## MnHgCl2 (C2/m)
SOGGA11-X results
magnetization M: 0.00 μB per atom

## hexagonal FrCdCl3 (P63/mmc, no. 194)
r2SCAN+SOC results
atomic volume: 31.6 Å3/atom